DFT results

The Li–Ti complex (Li_i–Ti_Hf) in monoclinic hafnium(IV) oxide (charge -1, spin 1, about C1 symmetry, nucleus: O with 3 Hf at 2.09 to 2.18 Å and 1 Ti at 2.19 Å, 2.19 Å from the atom with the most spin) was studied in HSE06 (remark: the sign means little, as η is near 1), where its quadrupolar coupling constant χ of oxygen-17 equals -0.45 MHz and its η_EFG equals 0.94.
Within HSE06, the Cl–C complex (Cl_O–C_O) in monoclinic zirconium(IV) oxide (charge 0, spin 1/2, on the O site with 4 Zr at a mean 2.21 Å and the O site with 3 Zr at a mean 2.09 Å, about C1 symmetry, nucleus: O with 3 Zr at 2.04 to 2.18 Å, 4.27 Å from the atom with the most spin) (remark: this charge is never the stable one; the sign means little, as η is near 1) is found to have a quadrupolar coupling constant χ of oxygen-17 of 0.53 MHz and a η_EFG of 0.94.